MgZn4O5 in Immm, orthorhombic
functional: r2SCAN meta-GGA
volume: 10 Å³/atom

Zr2SnS6 in P-3m1, trigonal, under biaxial strain of -2.4% in the (0001) plane
functional: rev-vdW-DF2
volume: 22 Å³/atom

Ir3Co in I4/mmm, tetragonal, -2% [001] uniaxial strain
functional: DFT-LDA
remark: doubtful
volume: 13 Å³/atom

In2Al4PSb5 in Cm, -1.2% biaxial strain in the (001) plane
functional: MACE-MPA-0 (machine-learned potential)
volume: 30 Å³/atom

InHBrI in P3m1, trigonal
functional: rev-vdW-DF2
volume: 23 Å³/atom

PdNi6Sn4 in P3m1, trigonal
functional: r2SCAN meta-GGA
volume: 15 Å³/atom

VTaCS2 in P3m1, trigonal
functional: HSE06+D3(BJ)
volume: 14 Å³/atom

SnGe2SSe2 in Imm2, orthorhombic
functional: DFT (PBEsol)
volume: 22 Å³/atom

Ag3AuHg2O8 in P-1, triclinic
functional: MACE-MPA-0 (machine-learned potential)
volume: 14 Å³/atom

Ti2MoWAg6Al6 in Fmmm
functional: DFT (PBEsol)
volume: 16 Å³/atom

Cu6ZnO8 in Fm-3m, -1% uniaxial strain along [111]
functional: SevenNet-l3i5 (machine-learned potential)
volume: 13 Å³/atom

Ag2SiSe2S in Cmc21
functional: r2SCAN meta-GGA
volume: 23 Å³/atom